Computed values

glassy InGaZnO4, Ga atom (bonded to 4 O; 3.50 Å from the defect) at an O vacancy holding two H (charge +2; as one H on metal and a hydroxyl; the missing O was bonded to 2 In and 1 Ga; nearest metals Ga at 1.8 Å, In at 2.1 Å, In at 3.0 Å, Ga at 3.7 Å and Ga at 3.7 Å) | DFT-r2SCAN (remark: such values missed their lab check; a learned potential made the glass) | quadrupole coupling C_Q of ⁷¹Ga -10.8 MHz | field-gradient asymmetry η 0.41
glassy Ga2O3, Ga atom (bonded to 4 O at 1.83 to 1.87 Å) (the 3rd highest in coupling of 3 such), pristine structure from quench run 1 | r²SCAN with semicore states (remark: such values missed their lab check; a learned potential made the glass) | quadrupole coupling C_Q of ⁷¹Ga -15.7 MHz